Crystal  Symmetry  Case  Functional  Remark  Principal ¹³C hyperfine value (smallest in size) [MHz]  Principal ¹³C hyperfine value (middle in size) [MHz]  Principal ¹³C hyperfine value (largest in size) [MHz]  Core-polarization part of the isotropic ¹³C hyperfine coupling [MHz]
4H-SiC  P63mc  P–H defect pair (P_Si–H_i), 4H polytype, charge +1, spin 1/2, on the hexagonal site of Si, about C3v symmetry, nucleus: C with 4 Si at 1.87 to 1.90 Å, 3.55 Å from the atom with the most spin, mean of 3 alike  HSE06  this charge is never the stable one  3.99  4.02  4.73  0.20